Calculated properties

Calculations on KNaTl2Br4 in P2/m with MACE-MPA-0 (machine-learned potential) yield an energy of formation of -1.39 eV per atom. Calculations on ordered In$_{0.25}$Ga$_{0.5}$Al$_{0.25}$As in R3m with rev-vdW-DF2 (remark: doubtful: it includes the strain energy of another functional's geometry) yield an energy of formation of -0.30 eV per atom. With WC, we obtain for PtAuAgIn in P42/mmc an energy of formation of -0.21 eV per atom. Calculations on Rh$_3$Zn in P4/mmm with PET-OMAD-S (machine-learned potential) yield an energy of formation of -0.15 eV per atom. With MS-B86bl, we obtain for NiGaSn in F-43m an energy of formation of -0.31 eV per atom. With r²SCAN, we obtain for Sr4As2O in I4mm an energy of formation of -1.86 eV per atom. Calculations on TiTaRuAl5 in P4/mmm with SevenNet-l3i5 (machine-learned potential) yield an energy of formation of -0.32 eV per atom. With MACE-MPA-0+D3(BJ) (machine-learned potential), we obtain for ordered Ba$_{0.5}$Ca$_{0.5}$Se in P6$_3$/mmc an energy of formation of -2.05 eV per atom.